{"formula": "HfCo7", "sg": "P4/mmm", "xc": "DFT-r2SCAN", "volume per atom [Å³ per atom]": 11.9}
{"formula": "Ca3OsN3", "sg": "Cmcm", "xc": "DFT-r2SCAN", "volume per atom [Å³ per atom]": 15.6}